Simulation summary

When the V_Ga–Al_Ga complex in IGZO in P2/m (ordered cation arrangement, net magnetization 1 μB (q = 0), 0 μB (q = -1)) is calculated with r²SCAN + one-dimensional multiphonon theory with HSE06 coupling (remark: the spin is unsure; one charge is never the lowest (negative U); the carrier changes its orbital on the way; from an extrapolated curve; other routes probably dominate; such values missed their lab check badly, and real capture can be far faster), the direct multiphonon hole capture cross-section at 300 K, charge state -1 is 1.6e-14 cm².
We ran PBEsol on the band of the Si-O stretch of OH bonded to Hf and Si (one mode per cell) at the reacting site after the step Hf-O-H* + SiH3(NiPr2) → Hf-O-SiH3* + HNiPr2 (earlier: HfCl4 binds at O-H and loses Cl as HCl, then H2O replaces the grafted group's Cl with OH, releasing HCl (three times)) on α-cristobalite SiO2(101) with 4.9 single silanols per nm² (1.6 nm² cell) (remark: the product may have lower forms) and found that its average length of the stretching bonds is 1.679 Å.
We ran HSE06 on interstitial H near the interface of SiO2 on Si0.5Ge0.5(001) strained to Si (0.6 Å into the amorphous SiO2 from interface 1, bonded to 2 Si at charge +1, bonded to 1 Si at charge -1, Fermi level at the VBM of Si0.5Ge0.5, against H2 molecules) (remark: one site in one model; not checked against measurements) and found that its defect formation energy in charge state +1 is 1.11 eV.
When B on C's site next to interstitial H in 3C-SiC in F-43m (3C polytype, charge +1, spin 1/2, about C2v symmetry, nucleus: C with 4 Si at 1.88 to 1.90 Å, 3.1 Å from the atom with the most spin, mean of 2 alike) is calculated with DD-PBE0 on HSE06 geometries (remark: probably depends on the cell's size), the ¹³C isotropic hyperfine parameter a_iso is 7.35 MHz, the anisotropic ¹³C HFC A_aniso (A∥ = A_iso + 2A_aniso) is 7.62 MHz and the spin density integrated over the atom's Voronoi cell is 0.069 electrons.
We ran PBEsol + Landauer transport on Mg at the Σ11 (332)[1-10] symmetric tilt grain boundary in fcc Cu (substituting for Cu, 3.34 solute atoms per nm²) (remark: the same calculation in r2SCAN missed its lab check on pure metals' clean boundaries; may not be converged) and found that its change in specific resistance relative to the clean grain boundary is -0.005 fΩ m², its resistance–area product (RA) is 0.177 fΩ m², its R̄ is 16.5 % and its Landauer conductance per unit area is 0.9365 ×10¹⁵ S/m².
We ran HSE06 at r²SCAN's lattice on the N_i–B_Al complex in aluminum nitride (charge +1, Cs symmetry, local vibrational mode: the highest of 2, mainly a stretch of N-N) (remark: the ground state's spin is unsure) and found that its harmonic wavenumber ν̃ is 1541 1/cm.
When Si-doped GaP (F-43m, 7.7×10²⁰ cm⁻³, 3.12% of P sites substituted) (periodically doped with neutral impurities, r2SCAN cell parameters from before doping, excluding SOC) is calculated with LAK on r²SCAN geometries (remark: not checked against measurements), the rigid-band EV − EF of the undoped host at the same hole density is 0.208 eV and the electronic density of states at EF from the undoped band structure, held rigid with the same number of valence band holes is 5.7e+21 per eV per cm³.
When a Ga atom (bonded to 4 O; 2.70 Å from the defect) at interstitial H (charge +1; as a hydroxyl; nearest metals Ga at 2.4 Å, Ga at 2.5 Å, In at 2.6 Å, Ga at 2.7 Å and In at 3.0 Å) in amorphous In-Ga-Zn oxide (In:Ga:Zn = 1:2:1) is calculated with r2SCAN (remark: not checked against measurements; a learned potential made the glass; without the cell's charged background, about 0.2 eV higher per unit of positive charge; with the core hole its sign may differ), the ΔEB(Ga 1s, initial state) with respect to the pristine-film Ga average is 0.03 eV and the Ga 1s binding energy shift in the initial-state approximation, relative to the same atom without the defect is 0.10 eV.